SiH(NMe2)3 adsorbed on chlorinated monoclinic HfO2(-111), with 2.3 terminal Cl and 6.9 bridging Cl per nm², coverage 0.76 × 10¹⁴ cm⁻², molecular state
functional: r²SCAN+rVV10
shortest nonbonded distance from adsorbate H to surface Hf: 3.29 Å
largest change in Si-N bond length on adsorption: -0.010 Å